Simulation summary

With TPSS, we obtain for Mg2NiS2O2 [No. 65] (remark: doubtful: it includes the strain energy of another functional's geometry) an energy of mixing ΔE_mix (reference states: Mg2NiO4 and Mg2NiS4, both in space group Cmmm) of 167.0 meV/atom.